Computed values

Calculations on BaAl2Se2Te2 (space group Cccm, no. 66) (uniaxial [100] strain of +2%) with rev-vdW-DF2 yield a calculated smallest direct gap of 2.408 eV. Calculations on Na2TlSbSe4 (space group I-42m, no. 121) (in the Na2TlPSe4 lattice) with PBEsol yield a min. optical phonon freq. at Γ (imag. as negative) of -33.38 cm⁻¹, a mean high-frequency relative permittivity of 7.630 and a direction-averaged n(0) of 2.762. With r2SCAN, we obtain for Nb4SiC2P (space group P-6m2, no. 187) a volume of 13.8 A^3/atom. Calculations on Zr2NS (space group P63/mmc, no. 194) (in the Zr2CS lattice) with r2SCAN yield a mean density of states in a window of roughly ±0.2 eV centred on E_F of 0.407 states/eV per atom.